| formula | case | theory | remark | result |
|---|---|---|---|---|
| amorphous indium gallium zinc oxide with an atomic ratio of In:Ga:Zn = 2:1:3 | Zn atom (bonded to 5 O; 2.54 Å from the defect) at interstitial H (charge -1; as a hydroxyl; nearest metals Zn at 2.3 Å, Zn at 2.4 Å, Zn at 2.5 Å, Zn at 2.6 Å and In at 2.8 Å) | r2SCAN | such values missed their lab check; a learned potential made the glass; metals trap two of the electrons, and in HSE06 such forms are almost never as stable as charge +1; includes a lasting rearrangement of the glass | nuclear quadrupole coupling constant C_Q of ⁶⁷Zn 26.0 MHz; EFG asymmetry parameter η 0.35 |
| amorphous In-Zn-O with In:Zn = 2:1 | Zn atom (bonded to 4 O; 2.66 Å from the defect) at interstitial H (charge +1; as a hydroxyl; nearest metals Zn at 2.5 Å, In at 2.6 Å, In at 2.6 Å, Zn at 2.7 Å and In at 2.8 Å) | LAK on r²SCAN geometries | such values missed their lab check; a learned potential made the glass | nuclear quadrupole coupling constant C_Q of ⁶⁷Zn 21.4 MHz |
| amorphous Ga-Zn-O with Ga:Zn = 1:1 | Zn atom (bonded to 4 O; 2.90 Å from the defect) (the higher in coupling of 2 such) at interstitial H (charge -1; as H on metal; nearest metals Zn at 1.6 Å, Zn at 1.8 Å, Ga at 2.8 Å, Zn at 2.9 Å and Zn at 2.9 Å) | r2SCAN | such values missed their lab check; a learned potential made the glass; usually not the lowest form at this charge; the sign means little, as η is near 1 | nuclear quadrupole coupling constant C_Q of ⁶⁷Zn 29.8 MHz; EFG asymmetry parameter η 0.91 |
| amorphous In-Zn-O with In:Zn = 1:2 | Zn atom (bonded to 4 O; 3.80 Å from the defect) at interstitial H (charge -1; as H on metal; nearest metals Zn at 1.6 Å, Zn at 1.9 Å, In at 2.2 Å, Zn at 3.0 Å and In at 3.4 Å) | LAK on r²SCAN geometries | such values missed their lab check; a learned potential made the glass; usually not the lowest form at this charge | nuclear quadrupole coupling constant C_Q of ⁶⁷Zn -30.0 MHz |
| amorphous indium gallium zinc oxide with an atomic ratio of In:Ga:Zn = 1:4:1 | Zn atom (bonded to 4 O and 1 H; to 5 O without the defect; 1.84 Å from the defect) at interstitial H (charge -1; as H on metal; nearest metals Ga at 1.7 Å, Zn at 1.8 Å, Ga at 2.8 Å, Ga at 3.0 Å and Ga at 3.1 Å) | HSE06 on r²SCAN geometries | such values missed their lab check; a learned potential made the glass; usually not the lowest form at this charge | nuclear quadrupole coupling constant C_Q of ⁶⁷Zn -27.5 MHz |
| amorphous Ga-Zn-O with Ga:Zn = 2:1 | Zn atom (bonded to 4 O; 3.83 Å from the defect) at interstitial H (charge +1; as a hydroxyl; nearest metals Ga at 2.4 Å, Zn at 2.5 Å, Zn at 2.6 Å, Ga at 2.8 Å and Ga at 3.1 Å) | LAK on r²SCAN geometries | such values missed their lab check; a learned potential made the glass | nuclear quadrupole coupling constant C_Q of ⁶⁷Zn -14.8 MHz |
| amorphous Ga-Zn-O with Ga:Zn = 1:2 | Zn atom (bonded to 4 O; 3.79 Å from the defect) at an O vacancy holding two H (charge +2; as one H on metal and a hydroxyl; the missing O was bonded to 2 Ga and 1 Zn; nearest metals Ga at 1.9 Å, Ga at 1.9 Å, Ga at 2.9 Å, Zn at 3.0 Å and Zn at 3.3 Å) | HSE06 on r²SCAN geometries | such values missed their lab check; a learned potential made the glass; the sign means little, as η is near 1 | nuclear quadrupole coupling constant C_Q of ⁶⁷Zn -16.8 MHz |
| amorphous InGaZnO4 (cooled at 3 K/ps) | Zn atom (bonded to 4 O; 3.83 Å from the defect) at an O vacancy (charge +2; the missing O was bonded to 3 Ga; nearest metals Ga at 1.6 Å, Ga at 2.1 Å, Ga at 2.7 Å, Ga at 2.7 Å and In at 3.2 Å) | LAK on r²SCAN geometries | such values missed their lab check; a learned potential made the glass; includes a lasting rearrangement of the glass | nuclear quadrupole coupling constant C_Q of ⁶⁷Zn 15.5 MHz |